First-principles data

ThNi2Ge2 (space group I4/mmm), Sb substituting for Ge, under +0.75% of biaxial strain in the (001) plane (on the ordered crystal's own axes), 10% Sb by PBEsol -> electronic density of states near the Fermi level (within about 0.4 eV) 0.574 states/eV per atom
MgGeP2 (space group I-42d), neutral P vacancy, 32-atom cell, from the pure elements by MACE-MPA-0 (machine-learned potential) -> energy of formation 1.36 eV